First-principles data

hybrid DFT (HSE06) predicts that Ir substituting for Si (IrSi) in 4H-CSi (4H polytype, charge 0, spin 1/2, on the hexagonal site of Si, about Cs symmetry, nucleus: Si with 4 C at 1.88 to 1.90 Å, 3.1 Å from the atom with the most spin, mean of 2 alike) (remark: the isotropic part lacks core polarization) has an isotropic hyperfine constant a(²⁹Si) of -12.1 MHz and a ²⁹Si dipolar hyperfine coupling T (A∥ = a_iso + 2T) of -0.78 MHz.